Simulation summary

| compound | symmetry | method | theoretical minimum direct energy gap [eV] |
|---|---|---|---|
| monoclinic ordered Mg0.75Zn0.25O | No. 11 | HSE06@PBE | 5.009 |